Simulation summary

Within HSE06 hybrid DFT, RuLu₂LiO₆ (space group P2₁/c, No. 14) (cell parameters taken from LiLa₂RuO₆) (remark: doubtful: differences from other cells or methods may come from unequal k-meshes, smearings or other settings) is found to have a maximum spin magnetic moment on a single atom of 1.905 μ_B.

ordered BaS₀.₈Se₀.₂ (space group C2/m, No. 12) was studied in PET-OMat-S (machine-learned potential), where its cell volume per atom equals 34.4 Å³/atom.

Within PET-OMat-S (machine-learned potential), Zr₃HfN₄Se₂ (space group Cm, No. 8) is found to have a bulk modulus B0 of 143 GPa.

NiVTi (space group I4mm, No. 107) was studied in DFT (PBEsol) (remark: without LO-TO splitting), where its top zone-centre optical mode equals 286 cm-1.